First-principles data

monoclinic MoFe₁₇NiAs₁₀ (molybdenum iron nickel arsenide) (#3)
functional: r²SCAN
heat of formation: -0.03 eV atom⁻¹

rhombohedral Al₃VO₆ (aluminum vanadium oxide) (#146)
functional: HSE
mean atomic volume: 8.9 Å3/atom

trigonal Y₁₈HfMo₅O₃₆ (yttrium hafnium molybdenum oxide) (#147)
functional: r2SCAN+U
crystal density: 5.49 g cm⁻³
decomposition energy ΔEd (compound minus competing phases): 37 meV per atom

orthorhombic La₂HfTe₄S (#55)
functional: HSE
calculated energy band gap: 0.00 eV

monoclinic Li₃Mg₂Be₂Al₃S₁₀ (#4)
functional: HSE
calculated lowest direct bandgap: 5.12 eV

monoclinic TaVO₄ (tantalum vanadium oxide) (#13)
functional: r2SCAN+rVV10
shear modulus G: 90 GPa
elastic modulus: 237 GPa

trigonal Zr₄Fe₆CoAl intermetallic (#164)
functional: r²SCAN
largest site-resolved magnetic moment: 2.50 Bohr magnetons
magnetic polarization J: 0.00 T
magnitude of the spin polarization at the Fermi level: 0.00 %
energy gain of the FM state over the most stable alternative spin configuration: -10 meV per magnetic atom

rhombohedral Ti₂Se₃S (#166), (011̄5) facet
functional: r²SCAN
γ_surf: 0.51 J/m^2

NiRhBi4 (P2/m), (110) surface, no spin
functional: r²SCAN
γ_surf: 0.60 J/m^2

hexagonal HgMoTe₂ (mercury molybdenum telluride) (#194)
functional: r2SCAN+rVV10
crystal density: 8.55 g cm⁻³
decomposition energy ΔEd (compound minus competing phases): 28 meV per atom
cohesive energy: 3.14 eV atom⁻¹

HfZnSi (Pnma), (012) surface
functional: r²SCAN
electron work function: 4.26 eV

monoclinic B₂SeS (#10), interstitial H atom
functional: r2SCAN+rVV10, against HSE06's band edges
energy separation between the deepest defect level and the nearest band edge: 1.27 eV
donor ionization energy: 1.27 eV
acceptor ionization energy ΔEA from the valence band edge: 1.36 eV
ΔE_form(H_i, q = +1) at the VBM: 1.45 eV

tetragonal BaTi₁₀Ga₂₆O₅ (barium titanium gallium oxide) (#139)
functional: r²SCAN
compression modulus: 120 GPa

hexagonal NaMn₂FeO₆ (sodium manganese iron oxide) (#193)
functional: r2SCAN+U
heat of formation: -1.82 eV atom⁻¹

rhombohedral GeAs₂Te₄ (#166)
functional: r2SCAN+D4
mean atomic volume: 27.6 Å3/atom

tetragonal LiLa₂CuO₂Se₂ (#129)
functional: r²SCAN
compression modulus: 72 GPa